Calculations on cyclo[C(O)CHCHCHCHCH]_ads → cyclo[CCHCHCHCHCH]_ads + O_ads at the rhodium (100) surface with harmonic transition-state theory on r2SCAN+rVV10//rev-vdW-DF2 (remark: the same calculation in rev-vdW-DF2 missed its lab check on barriers) yield a log10 of the forward rate constant in s⁻¹ at 200 °C of -5.2, a log10 of the forward rate constant in s⁻¹ at 300 °C of -2.0, a log10 of the forward rate constant in s⁻¹ at 400 °C of 0.2 and a log₁₀(k_−1/s⁻¹), reverse step, per site with θ = 1 for each reacting adsorbate, T = 300 °C of 3.0.

Calculations on the recoil ejection of GeHSiF3 from the surface of Si0.5Ge0.5(100)-(2×1), with one H on each dimer atom, then modified (added HF: 3.3 per nm²) (kick along the outward normal to the group GeHSiF3 as a whole, which has 2 Ge-Ge bonds to the surface and whose Ge lies 3.13 Å below the highest atom, 1.22 nm² cell at 0 K) with HSE06 on r2SCAN geometries (remark: not checked against measurements) yield a ΔE for removal of neutral GeHSiF3 to infinity (all atoms frozen) of 4.14 eV.

With r2SCAN+rVV10, we obtain for a bilayer of GaSe-type Ga2SeTe (Se-Ga-Ga-Te from the bottom) on SnSe2 in AbC AbbA stacking (sites lettered from the bottom, anions in capitals, strained to a common lattice) (remark: not checked against measurements) a Γ-point valence band edge referenced to the upper vacuum level of -5.160 eV, a VBM weight on layer 1 from the bottom of 0.00 %, a VBM weight on layer 2 from the bottom of 100 %, a conduction band edge at M with respect to the vacuum level above the slab of -4.890 eV, a layer-resolved CBM weight (layer 1, numbered bottom to top) of 96 % and a layer-resolved CBM weight (layer 2, numbered bottom to top) of 4 %.

Calculations on a Ge_Ga substituent at a Ga dangling-bond site with three N back-bonds near the SiO2/polar-Al0.25Ga0.75N interfaces (interface 1: metal-face Al0.25Ga0.75N(0001)/SiO2, 0.5 Å into Al0.25Ga0.75N) with TASK (remark: one site in one model; shallow levels aren't counted; the defect moves or rebonds away from this site; includes a wider rearrangement of the stack; the carrier is trapped on other atoms nearby) yield a stable defect charge at E_F − E_V = 0, with E_V that of Al0.25Ga0.75N of 2 e and a thermodynamically stable charge state at E_F = E_CBM in Al0.25Ga0.75N of -1 e.

With r²SCAN, we obtain for an O atom (bonded to 4 In; 2.73 Å from the defect) at an O vacancy (charge +2; the missing O was bonded to 3 In; nearest metals In at 2.2 Å, In at 2.4 Å, In at 2.6 Å, In at 3.0 Å and In at 3.4 Å) in amorphous In2O3 (remark: not checked against measurements; a learned potential made the glass; without the cell's charged background, about 0.2 eV higher per unit of positive charge; with the core hole its sign may differ) an initial-state O 1s core-level binding energy shift relative to the O average in the defect-free film of 0.43 eV and an initial-state ΔBE(O 1s) vs. the same atom without the defect of 0.07 eV.

Calculations on cleavage of the Ta–N bond in TaO(OH)2-NHTaO(OH)2 by HO2⁻ in aqueous solution, the O-O bond of the attacking HO2⁻ staying whole, TaO(OH)2-NHTaO(OH)2 modelling oxidized Ta nitride surfaces (extra explicit waters: 3, etchant: 1 M, path: new group binds to the metal first) with ωB97M-V/C-PCM//B3LYP-D4 (remark: this method missed its lab check; the metal has fewer neighbors than in many solids, so may react far more easily than its film; the metal may hold too few waters; ωB97M-V's barriers on metals are below measured ones; forms with a further bridge, which can be much lower, were left out) yield an effective activation Gibbs energy at 25 °C (maximum rise above the lowest preceding minimum, reactants included) of 61.3 kJ mol⁻¹ and a log10 of the Eyring rate constant per bond (s⁻¹) at 25 °C and 1 M etchant of 2.0.

With r2SCAN with semicore states, we obtain for an O atom (bonded to 4 Zn at 1.94 to 2.02 Å) (the higher in coupling of 2 such) in amorphous In-Zn oxide (In:Zn = 1:5) (defect-free, quenched sample 4) (remark: such values missed their lab check; a learned potential made the glass) a C_Q (e²qQ/h) of ¹⁷O of 1.34 MHz.

With r²SCAN, we obtain for a Zn atom (with a share of the trapped electrons; neighbours O at 1.85 and 2.36 Å; nearest metal Ga at 2.39 Å; 1.89 Å from the defect) at an O vacancy (charge 0; the missing O was bonded to 2 Ga and 1 Zn; nearest metals Ga at 1.7 Å, Zn at 1.9 Å, Ga at 2.9 Å, Ga at 3.0 Å and Ga at 3.6 Å) in amorphous Ga-Zn-O with Ga:Zn = 1:1 (remark: a learned potential made the glass; includes a lasting rearrangement of the glass) a change in atomic-sphere s occupancy Δn_s (same atom, with the defect minus without) of 0.16.